First-principles data

Task: estimate the r2SCAN result for Sr4Au2AsP in P2/m.
Answer: volume 32.0 Å³/atom

Task: estimate the PET-MAD-S 1.6 (machine-learned potential) result for CuPdAg4 in C2/m.
Answer: volume 16.1 Å³/atom

Task: estimate the HSE06 result for Fe2BiSbO8 in Immm ([100] axis strained uniaxially by +2.4%).
Answer: volume 11.5 Å³/atom

Task: estimate the r2SCAN result for Ba2RuZnN in P4/mmm.
Answer: volume 25.2 Å³/atom